{"formula": "Ba₆AuIn intermetallic", "sg": "R-3, rhombohedral", "xc": "r²SCAN", "bulk modulus [GPa]": 11}
{"formula": "Y₂CoNiGa₄ intermetallic", "sg": "Amm2, orthorhombic", "xc": "r²SCAN", "bulk modulus [GPa]": 97}
{"formula": "Sr3CaN2", "sg": "C2/m", "xc": "r²SCAN+rVV10", "bulk modulus [GPa]": 29}
{"formula": "AgCo₃Pd₂Se₈ (silver cobalt palladium selenide)", "sg": "R3m, rhombohedral", "xc": "r²SCAN", "bulk modulus [GPa]": 95}